DFT results

## Al(N(CH3)2)2Cp adsorbed on Al/Cu-terminated η2-CuAl(001) (axes b < c < a)
rev-vdW-DF2 results
remark: an adsorbate's ring lies on the surface, and has nearly left its metal
Al-C bond length within the adsorbate: 2.01 Å
longest C-C bond length within the adsorbate: 1.58 Å